Computed values

crystal & system & method & remark & result \\
\hline
clean, 2×1-reconstructed (001) face of silicon & band of the symmetric Si-H stretch of SiH2 bonded to C and Si (one mode per cell) at the reacting site after the step Si2H6(g) → Si2H5* + H* (at the two atoms of one dimer (bare Si and bare C)), cell area 2.4 nm² & r²SCAN+rVV10 & the product may have lower forms & ω_harm 2173 cm⁻¹; fundamental frequency in the Morse oscillator model 2094 cm⁻¹; harmonic vibrational frequency upon H-to-D isotopic substitution 1557 cm⁻¹ \\
hydroxylated monoclinic HfO₂(-111) slab carrying 2.3 bridging and 2.3 terminal OH groups per square nanometer & band of the symmetric C-H stretch of CH3 bonded to Si (3 modes per cell) at the reacting site after the step O-H* + SiMe3(NMe2) → O-SiMe3* + HNMe2, cell area 1.3 nm² & PBEsol & such values missed their lab check in r2SCAN+rVV10; the product may have lower forms & harmonic vibrational frequency (intensity-weighted average) 2939 cm⁻¹ \\
4H-SiC & C_Si–N_C, 4H polytype, charge +1, Cs symmetry, local vibrational mode: the 3rd highest of 3, mostly of atoms other than the defect's C and N, in a phonon gap & PBEsol at r²SCAN's lattice & its lab check passed, but had no case like this & harmonic vibrational wavenumber 639 cm⁻¹ \\
clean Ru(0001) & band of the rock of CH3 bonded to Ru and Si (the 2nd highest in wavenumber of 3 such; one mode per cell) at the reacting site before the step Cl* + SiMe3* → SiMe3Cl (earlier: SiMe3Cl dissociates at its bond to Cl), cell area 1.0 nm² & rev-vdW-DF2 & such values missed their lab check in r2SCAN+rVV10 & ω_harm 754 cm⁻¹ \\